Heusler HfPd2Sn / GGA-PBEsol / V/N 17 A^3/atom
Mo5Al (space group Cmmm), lattice fixed to that of Nb5Al / r²SCAN / electron-phonon resistivity at 300 K 60 uOhm cm
Ti3Ru (space group Pm-3n) / r²SCAN / crystallographic density D_x 6.487 g/cm^3 / average nearest-neighbor distance ⟨d_NN⟩ 2.576 Å / length of lattice vector a 5.003 Å / average of the 14 shortest interatomic distances from the Ti site 2.907 Å
stannite Cu2ZnSiTe4 (space group I-42m) / HSE06 / V/N 27 A^3/atom
ZrMnCoGe (space group F-43m), -1.5% biaxial strain in the (001) plane / GGA-PBEsol / calculated bandgap energy 0.0 eV
TiNb (space group Fd-3m) / GGA-PBEsol / bulk modulus K 148 GPa
InNbO4 (space group P2/c), +3% shear strain between [100] and [010] / HSE06 / average nearest-neighbor distance ⟨d_NN⟩ 1.942 Å / distance from oxygen to the closest atom in its first coordination shell 1.863 Å / longest O bond length in the first coordination shell 2.188 Å
VC (space group Cmcm), lattice fixed to that of VB / HSE06 / D(E) averaged from about 0.2 eV below to about 0.2 eV above E_F 0.517 states/eV per atom / average v_F 5.310 10⁵ m/s
Cd4PbTe5 (space group R3m) / MACE-MPA-0+D3(BJ) (machine-learned potential) / formation energy from the elements -0.3 eV/atom
Cu2CdSnSTe3 (space group Cm), at p = 2 GPa / GGA-PBEsol / D(E) averaged from about 0.2 eV below to about 0.2 eV above E_F 0.042 states/eV per atom
Na (space group Im-3m), biaxially strained by -0.75% in the (111) plane / r²SCAN / D(E) averaged from about 0.2 eV below to about 0.2 eV above E_F 0.441 states/eV per atom / average v_F 11.22 10⁵ m/s / directionally averaged bare plasma frequency 6.136 eV / bare in-plane plasma frequency ω_p,ab 6.137 eV / free-carrier plasma energy in the c direction 6.136 eV / product of resistivity and electron mean free path, averaged over directions 14.21 10⁻¹⁶ Ω m² [lab value: unstrained Na (Im-3m): plasma energy 5.91 eV (from optical plasma edge, core polarisation neglected); unstrained Na (bcc, Im-3m): plasma energy 5.71 eV (optical)]
LaRu2Ge2 (space group I4/mmm) / HSE06 / calculated bandgap energy 0.0 eV
MoAlB4 (space group Immm) / PET-OMat-S (machine-learned potential) / bulk modulus K 238 GPa
CoPt2NiSi2 (space group R3m), +1.5% biaxial strain in the (0001) plane / LDA / D(E) averaged from about 0.2 eV below to about 0.2 eV above E_F 0.325 states/eV per atom / energy difference ΔE with respect to the unstrained lattice 4.475 meV per atom / average in-plane stress (tensile positive) 3.495 GPa
NbRh (space group Pm-3m) / RPA@PBEsol (remark: doubtful: it includes the strain energy of another functional's geometry) / formation energy from the elements -0.2 eV/atom
GaAl2As3 (space group P3m1), biaxially strained by +2.4% in the (11-20) plane / GGA-PBEsol / length of lattice vector a 4.081 Å / unit-cell edge length c 10.08 Å / crystallographic density D_x 4.055 g/cm^3 / average nearest-neighbor distance ⟨d_NN⟩ 2.477 Å / distance from gallium to the closest atom in its first coordination shell 2.480 Å / longest Ga bond length in the first coordination shell 2.509 Å
PbZn3SSe3 (space group P3m1) / DSH / calculated minimum direct energy gap 2.362 eV
GeAsSe (space group Pnna), uniaxial [010] strain of +2.25%, laterally clamped / r²SCAN+D3(BJ) / energy difference ΔE with respect to the unstrained lattice 2.905 meV per atom / applied uniaxial stress (σ > 0 for tension) 1.598 GPa
Sr2CdTeO6 (space group Fm-3m) / r²SCAN+rVV10 (remark: doubtful: it includes the strain energy of another functional's geometry) / formation energy from the elements -2.2 eV/atom
WCuAl4 (space group P4/mmm) / MACE-MPA-0 (machine-learned potential) (remark: without LO-TO splitting) / ω_max(Γ) 279 cm⁻¹
LiAlSn2O6 (space group R3) / GGA-PBEsol (remark: doubtful) / reciprocal of the direction-averaged inverse hole effective mass 1.976 mₑ
Cs2SiAsP (space group Ima2) / r²SCAN+D4 (remark: doubtful: it includes the strain energy of another functional's geometry) / energy relative to the composition-weighted average of Cs2SiP2 and Cs2SiAs2 in their Ibam forms 2.458 meV per atom
PtMn (space group Pm-3m) / GGA-PBEsol (remark: not the ground state) / D(E) averaged from about 0.2 eV below to about 0.2 eV above E_F 0.609 states/eV per atom / average v_F 5.706 10⁵ m/s / near-E_F spin polarization -40.13 % / highest spin magnetic moment among all atomic sites 3.904 Bohr magnetons [lab value: PtMn (tetragonal, P4/mmm): ordered moment 4.3 μB (for Mn, 290 K)]
MgLaNi2P2 (space group P-3m1), biaxially strained by -1% in the (11-20) plane / GGA-PBEsol / D(E) averaged from about 0.2 eV below to about 0.2 eV above E_F 0.466 states/eV per atom / energy difference ΔE with respect to the unstrained lattice 2.158 meV per atom / average in-plane stress (tensile positive) -2.341 GPa